First-principles data

With r2SCAN+D3(BJ), we obtain for monoclinic AsBi3S3Te3 (space group Pm, #6) (fixed Bi3SbS3Te3 cell) a softest optical mode frequency at q = 0 (negative if unstable) of -161.0 1/cm.